isolated system of one neutral nitrogen atom and one neutral arsenic atom, lowest-energy state found, μ > 0 for As(δ+) polarity by scalar-relativistic r2SCAN -> dipole moment (0.9 Å apart) 1.10 D, dipole moment (1 Å apart) 1.85 D, dipole moment (1.1 Å apart) 2.26 D, dipole moment (1.2 Å apart) 2.53 D, dipole moment (1.3 Å apart) 2.71 D, dipole moment (1.4 Å apart) 2.83 D
gaseous Ti(NHSi(NH2)3)(N(CH3)2)3 by ωB97X-D3(BJ) -> dipole moment 2.09 D
gaseous NiI2 by PBE0-D3(BJ) -> dipole moment 0.00 D, HOMO energy -7.96 eV, theoretical HOMO-LUMO gap 3.51 eV, zero-point energy 3.7 kJ/mol, standard entropy at 298 K 319 J/(mol K)
gaseous GeCl2(PMe3) by PBE0-D3(BJ) -> dipole moment 6.81 D, HOMO energy -6.55 eV, theoretical HOMO-LUMO gap 5.73 eV, zero-point energy 306.7 kJ/mol, standard entropy at 298 K 455 J/(mol K), harmonic wavenumber of the strongest infrared band 976 cm-1
an isolated pair of neutral K and Te atoms, lowest electronic state found, positive if the Te end is positive by scalar-relativistic r2SCAN -> dipole moment (0.6 Å apart) -2.75 D, dipole moment (0.7 Å apart) -0.87 D, dipole moment (0.8 Å apart) -1.69 D, dipole moment (0.9 Å apart) -3.52 D, dipole moment (1 Å apart) -4.06 D, dipole moment (1.1 Å apart) -4.22 D
gaseous Ru(EtCp)Et(CO), name: carbonyl(ethyl)(ethylcyclopentadienyl)ruthenium by ωB97M-V without VV10//ωB97X-D3(BJ) -> dipole moment 2.33 D
gaseous 1-C4H8, name: 1-butene by ωB97M-V without VV10//ωB97X-D3(BJ) -> dipole moment 0.48 D, mean static electronic polarizability 7.72 Å³
gaseous LiCl by PBE0-D3(BJ) -> dipole moment 7.01 D, HOMO energy -7.15 eV, theoretical HOMO-LUMO gap 5.83 eV, zero-point energy 3.8 kJ/mol, standard entropy at 298 K 213 J/(mol K), harmonic wavenumber of the strongest infrared band 643 cm-1
gaseous V(NtBu)(OtBu)3 by PBE0-D3(BJ) -> dipole moment 2.54 D, HOMO energy -7.13 eV, theoretical HOMO-LUMO gap 6.26 eV, zero-point energy 1327.2 kJ/mol, standard entropy at 298 K 738 J/(mol K), harmonic wavenumber of the strongest infrared band 1034 cm-1
gaseous Ga(acac)3, acac: acetylacetonato by PBE0-D3(BJ) -> dipole moment 0.14 D, HOMO energy -6.49 eV, theoretical HOMO-LUMO gap 5.33 eV, zero-point energy 891.7 kJ/mol, standard entropy at 298 K 712 J/(mol K), harmonic wavenumber of the strongest infrared band 1657 cm-1
gaseous NiHCl by ωB97X-D3(BJ) -> dipole moment 2.62 D
gaseous IrH2(acac)(cod), acac: acetylacetonate, cod: 1,5-cyclooctadiene by ωB97X-D3(BJ) -> dipole moment 2.18 D